DFT results

1. ordered SnW0.5Mo0.5Se4 (space group Imm2): PBEsol DOS within ~0.4 eV of EF 0.260 states/eV per atom
2. Ni-Cu-Al compound NiCuAl2 (space group P4/mmm): LDA lowest optical phonon frequency at Γ (imaginary shown as negative) 155.3 cm^-1
3. GaTe (gallium telluride), ultrathin sheet, on the lattice of GaSe: r²SCAN E_vac − E_VBM 4.67 eV
4. RbFeTe2 (rubidium iron telluride) (space group C2/c), +0.75% biaxial strain in the (100) plane: r²SCAN theoretical band gap 0.76 eV
5. 1T-HfSe2 (space group P-3m1): LDA volume per atom 23.1 Å³ per atom
6. Nd2CuO4 (neodymium copper oxide) (space group I4/mmm), +1.5% uniaxial strain along [100]: PBEsol unit-cell parameter c 11.73 Å, density 7.706 g/cm3, mean nearest-neighbour distance 2.144 Å, minimum first-shell coordination distance d_min of Nd 2.292 Å, largest Nd–ligand distance in the first coordination shell 2.312 Å, mean transverse strain ε_trans -0.484 %; vs measured: unstrained Nd2CuO4 (tetragonal, I4/mmm): a = 3.94, c = 12.15 Å, density = 7.3 g/cm³
7. Ag-Ni-Sn compound Ag2NiSn (space group Fm-3m): PBE ΔHf 0.17 eV atom⁻¹
8. Sn2PbSi (tin lead silicide) (space group Pmm2), +2.25% uniaxial strain along [010]: PET-OMAD-S (machine-learned potential) volume per atom 32.4 Å³ per atom
9. ordered Ge0.75Si0.25 (space group P63mc): HSEsol theoretical smallest direct gap 0.830 eV
10. niccolite (NiAs): PBEsol DOS within ~0.2 eV of EF 0.601 states/eV per atom, mean carrier speed at the Fermi energy 5.236 10⁵ m/s
11. NbMoS2Se2 (space group P3m1): r2SCAN+rVV10 (remark: doubtful: it includes the strain energy of another functional's geometry) ΔHf -0.99 eV atom⁻¹
12. PbI2 (lead iodide), ultrathin sheet: HSE06@PBE E_vac − E_VBM 6.73 eV
13. GePb4C5 (space group R3m): rev-vdW-DF2 ΔHf 1.26 eV atom⁻¹
14. CrS2 (space group P-3m1), +1.6% biaxial strain in the (0001) plane, other dimensions held: rev-vdW-DF2 DOS within ~0.2 eV of EF 0.678 states/eV per atom, mean carrier speed at the Fermi energy 2.699 10⁵ m/s, spin polarisation of the electronic states near the Fermi level 84.56 %, largest local spin magnetic moment μ_spin 2.349 μB, strain energy 4.198 meV atom⁻¹, mean biaxial stress (tension positive) 2.664 GPa
15. ordered Ga0.6Al0.4As0.8Sb0.2 (space group R3m), +1.6% biaxial strain in the (0001) plane: HSE06 theoretical band gap 0.56 eV
16. Lu-In compound LuIn3 (space group Pm-3m): LDA ΔHf -0.43 eV atom⁻¹